DFT results

## cubic LiN4Zr3 (Pm-3m)
r2SCAN results
transparency bandwidth above the lowest plasmon energy: 0.60 eV
hyperbolic bandwidth: 0.00 eV
chroma C*: 18
L*: 47
CIE a*: -10
CIELAB yellow-blue coordinate b*: -16

## cubic CaN4Zr3 (Pm-3m)
r2SCAN results
transparency bandwidth above the lowest plasmon energy: 0.30 eV
hyperbolic bandwidth: 0.00 eV
chroma C*: 55
L*: 60
CIE a*: 53
CIELAB yellow-blue coordinate b*: 15

## trigonal Li7Pb2 (P-3m1)
r2SCAN results
transparency bandwidth above the lowest plasmon energy: 0.00 eV
hyperbolic bandwidth: 0.19 eV
chroma C*: 16
L*: 69
CIE a*: 16
CIELAB yellow-blue coordinate b*: 0.0

## tetragonal B15H2Nd2Sr (P4/mmm)
r2SCAN results
transparency bandwidth above the lowest plasmon energy: 0.67 eV
hyperbolic bandwidth: 0.03 eV
chroma C*: 23
L*: 42
CIE a*: -5
CIELAB yellow-blue coordinate b*: -23

## monoclinic MgN6Sc3Zr2 (C2/m)
r2SCAN results
transparency bandwidth above the lowest plasmon energy: 1.03 eV
hyperbolic bandwidth: 0.00 eV
chroma C*: 18
L*: 50
CIE a*: -3
CIELAB yellow-blue coordinate b*: -18

## rhombohedral Al3Ca2N21Zr16 (R3m)
r2SCAN results
transparency bandwidth above the lowest plasmon energy: 0.27 eV
hyperbolic bandwidth: 0.03 eV
chroma C*: 57
L*: 93
CIE a*: -15
CIELAB yellow-blue coordinate b*: 55

## tetragonal Bi2Nb2O12SrTi2 (P-4m2)
r2SCAN results
transparency bandwidth above the lowest plasmon energy: 0.00 eV
hyperbolic bandwidth: 0.00 eV
chroma C*: 18
L*: 33
CIE a*: 1
CIELAB yellow-blue coordinate b*: -18

## cubic AuCaSn (F-43m)
r2SCAN results
transparency bandwidth above the lowest plasmon energy: 0.00 eV
hyperbolic bandwidth: 0.00 eV
chroma C*: 9
L*: 70
CIE a*: -2
CIELAB yellow-blue coordinate b*: -9

## hexagonal Al2C2Sm (P63/mmc)
r2SCAN results
transparency bandwidth above the lowest plasmon energy: 0.16 eV
chroma C*: 5
L*: 66
CIE a*: -5
CIELAB yellow-blue coordinate b*: 1
minimum plasma frequency over polarization directions: 0.72 eV

## orthorhombic Ba2Bi2GaP2 (Cccm)
r2SCAN results
transparency bandwidth above the lowest plasmon energy: 0.00 eV
hyperbolic bandwidth: 1.62 eV
chroma C*: 24
L*: 64
CIE a*: 19
CIELAB yellow-blue coordinate b*: 14

## monoclinic CaHf2LuN4 (P2/m)
r2SCAN results
transparency bandwidth above the lowest plasmon energy: 0.95 eV
hyperbolic bandwidth: 0.00 eV
chroma C*: 30
L*: 32
CIE a*: 3
CIELAB yellow-blue coordinate b*: -30

## Sc2OS (P63/mmc)
r2SCAN+rVV10 results
transparency bandwidth above the lowest plasmon energy: 0.00 eV
hyperbolic bandwidth: 0.00 eV
chroma C*: 7
L*: 84
CIE a*: -2
CIELAB yellow-blue coordinate b*: 6